r²SCAN predicts that monoclinic Ag₂HgSnS₃Se (Cm, #8) has an E_f of -0.32 eV atom⁻¹.
r²SCAN predicts that TiGe (Pnma) (remark: without LO-TO splitting) has a maximum zone-center phonon frequency (no LO-TO splitting) of 303 cm^-1.
PBEsol+DMFT predicts that orthorhombic Ta₃NbC₂N₂ (Pmm2, #25) has a maximum PM-phase persistent d-shell moment of 0.070 μ_B, a highest instantaneous on-site magnetic moment of the d electrons of 1.638 μ_B and a m*/m_band of 1.024.
r²SCAN+rVV10 predicts that η-Mn₃N₂ (I4/mmm, #139) has an atomic volume of 10.4 Å³/atom.
r²SCAN gives HfGe (Cmcm) an atomic volume of 18.1 Å³/atom.
TPSS predicts that trigonal Si₆GeC₅ (P31m, #157) (+3% [1-100]/[0001] shear strain) has a calculated VBM–CBM gap of 1.43 eV.
WC gives trigonal YFe₂S₃ (P-3m1, #164) (remark: not the ground state) a calculated VBM–CBM gap of 0.00 eV.
r²SCAN predicts that rhombohedral Sr₂NCl (R-3m, #166) has a minimum optical phonon frequency ω_min at the Γ point (imaginary modes negative) of 108.5 cm^-1, a direction-averaged lattice contribution to the thermal conductivity at 300 K of 4.257 W/(m·K), a lattice thermal conductivity perpendicular to the c axis at 300 K of 5.163 W/(m·K), a lattice thermal conductivity parallel to c (300 K) of 2.446 W/(m·K) and an isotropic average of the lattice thermal conductivity tensor at 300 K in the absence of isotopic disorder of 4.340 W/(m·K).
r²SCAN gives Mg4YSc3Ir2 (Amm2) (-0.75% biaxial strain in the (010) plane) an atomic volume of 21.5 Å³/atom.
PBEsol gives cubic Fe (Fm-3m, #225) (external pressure of 2.5 GPa) (remark: doubtful) a DOS within ~0.2 eV of EF of 1.582 states/eV per atom, a mean Fermi speed of 3.811 10⁵ m/s, a Voigt–Reuss–Hill shear modulus of 200.3 GPa, a Hill-averaged Young's modulus of 500.4 GPa, a second-order elastic constant C11 of 490.4 GPa and a second-order elastic constant C12 of 252.8 GPa. Measurements on Fe (bcc, Im-3m) at ambient pressure find a Young's modulus of 200 GPa (298 K). Measurements on Fe (α, Im-3m) at ambient pressure find a shear modulus of 82 GPa (293 K).
PBEsol+D3(BJ) gives triclinic AsP₇ (P1, #1) (remark: doubtful: it includes the strain energy of another functional's geometry) an E_f of 0.08 eV atom⁻¹.
PBEsol gives K2Ti2F4Br3Cl (I4mm) a bulk modulus B0 of 48 GPa.